{"compound": "Ca24Hf3NbO32", "space_group": "P4/mmm", "method": "DFT-r2SCAN", "remark": "the magnetic order is undecided", "maximum local magnetic moment [μ_B]": 0.42, "μ_0M_s [T]": 0.01, "energetic preference for ferromagnetism over the lowest-lying alternative ordering [meV per magnetic atom]": 0.0}
{"compound": "ZnAg2SiTe4", "space_group": "I-4", "method": "an optimally tuned hybrid with spin-orbit coupling", "theoretical band gap Eg [eV]": 1.56}
{"compound": "Zr4InN3", "space_group": "P6_3/mmc", "method": "DFT-r2SCAN", "enthalpy of formation [eV/atom]": -1.59}
{"compound": "GaHf3C2", "space_group": "P6_3/mmc", "system": "Mn in dilute solid solution", "method": "DFT-r2SCAN", "Mn solution enthalpy [eV]": 0.98, "Mn solution enthalpy at saturation [eV]": 1.09, "volume change per Mn solute atom [Å³]": 2.5}
{"compound": "IrMg2CuO6(11-3) surface", "space_group": "P2_1/c", "method": "DFT-r2SCAN", "surface energy [J/m2]": 1.21}
{"compound": "TaNiLaSrO6", "space_group": "Cm", "method": "r2SCAN+U", "enthalpy of formation [eV/atom]": -3.09}
{"compound": "CoRu3", "space_group": "P63/mmc", "system": "(0001) surface", "method": "DFT-r2SCAN", "H2O adsorption energy (r2SCAN) [eV]": -0.48, "NH3 adsorption energy (r2SCAN) [eV]": -0.97, "r2SCAN adsorption energy difference (H2O minus NH3) [eV]": 0.491}
{"compound": "PdSnS", "space_group": "P213", "system": "(110) surface", "method": "DFT-r2SCAN", "surface energy [J/m2]": 0.90}
{"compound": "TiNb5C4", "space_group": "C2/m", "system": "(11-2) surface", "method": "DFT-r2SCAN", "surface energy [J/m2]": 2.17}
{"compound": "LaOTeSe2", "space_group": "P4/nmm", "method": "r2SCAN+rVV10", "volume [A^3/atom]": 23.6}
{"compound": "RuNi", "space_group": "P4/mmm", "method": "DFT-r2SCAN", "modulus of rigidity [GPa]": 128, "Young's modulus [GPa]": 333}
{"compound": "Al47CrSc16", "space_group": "I4/mmm", "method": "DFT-r2SCAN", "modulus of rigidity [GPa]": 80, "Young's modulus [GPa]": 188}
{"compound": "VZn2O4", "space_group": "Imma", "method": "DFT-r2SCAN", "enthalpy of formation [eV/atom]": -2.04}
{"compound": "Ti7Fe13O30", "space_group": "P1", "method": "r2SCAN+U", "theoretical band gap Eg [eV]": 0.74}
{"compound": "ZnMg2As2", "space_group": "P3m1", "method": "DFT-r2SCAN", "minimum site-exchange energy of two unlike atoms [eV]": 0.08}
{"compound": "inverse perovskite InSc3N(111) surface", "method": "r2SCAN+rVV10", "surface energy [J/m2]": 2.00}
{"compound": "SnHf3Sr4O12", "space_group": "P-1", "method": "a fit to the RPA's screening (on r2SCAN's bands)", "inverse screening length [Å⁻¹]": 1.43}
{"compound": "DySbTe2Se", "space_group": "R3m", "method": "r2SCAN+rVV10", "remark": "4f moments left out", "magnetic moment per atom [μ_B/atom]": 0.00}
{"compound": "AlZnAsS", "space_group": "Pmn2_1", "method": "G0W0 from r2SCAN (with r2SCAN's spin-orbit coupling added)", "theoretical G0W0+SOC direct band gap [eV]": 2.98, "theoretical G0W0+SOC direct–fundamental gap difference [eV]": 0.04}
{"compound": "tau4-Al3FeSi2", "space_group": "Pbcn", "method": "DFT-r2SCAN", "theoretical band gap Eg [eV]": 0.00}
{"compound": "SnCdCu2Te3Se", "space_group": "Cm", "method": "a search for surface states (r2SCAN)", "remark": "a narrow gap among heavy atoms, without spin-orbit coupling", "theoretical extent of unoccupied surface states into the band gap [eV]": 0.00, "theoretical energy by which filled surface states extend into the bandgap [eV]": 0.00, "theoretical energy range of the band gap covered by surface states [eV]": 0.00}
{"compound": "Bi2TiO5", "space_group": "Cmc21", "system": "(310) surface", "method": "r2SCAN+rVV10", "surface energy [J/m2]": 0.81}
{"compound": "ZnN6", "space_group": "C2", "method": "DFT-r2SCAN", "magnetic moment per atom [μ_B/atom]": 0.00}
{"compound": "Ru2NbAl", "space_group": "Fm-3m", "method": "r2SCAN+rVV10", "magnetic moment per atom [μ_B/atom]": 0.00}
{"compound": "1T-NiLi2O2", "method": "r2SCAN+U (on a learned potential's structures, which DFT didn't relax again where its forces were small, with any size correction from that potential's own relaxations)", "lowest energy barrier for long-range migration of interstitial Cu [eV]": 0.881}
{"compound": "Al3Pd4La2", "space_group": "Cmce", "method": "DFT-PBEsol", "enthalpy of formation [eV/atom]": -0.84}
{"compound": "Ir2BeAl", "space_group": "Fm-3m", "system": "(210) surface", "method": "DFT-r2SCAN", "surface energy [J/m2]": 2.83}
{"compound": "Fe7Ni2", "space_group": "P-3m1", "method": "DFT-r2SCAN", "maximum local magnetic moment [μ_B]": 3.02, "μ_0M_s [T]": 2.39, "absolute spin polarisation at the Fermi level [%]": 52, "energetic preference for ferromagnetism over the lowest-lying alternative ordering [meV per magnetic atom]": 118}
{"compound": "Ni5Ba2Ge4", "space_group": "C2/m", "method": "r2SCAN+rVV10", "magnetic moment per atom [μ_B/atom]": 0.00}
{"compound": "Ta2TiZnO8", "space_group": "P2", "method": "the study of doping limits (r2SCAN, against HSE06's band edges)", "E_CBM − E_pin for n-type doping [eV]": 0.84, "E_pin(p-type) − E_VBM [eV]": 2.40}
{"compound": "ScLa31", "space_group": "Pm-3m", "method": "DFT-r2SCAN", "enthalpy of formation [eV/atom]": 0.00}
{"compound": "Hf7ScO16", "space_group": "Fm-3m", "method": "r2SCAN0", "theoretical band gap Eg [eV]": 0.00}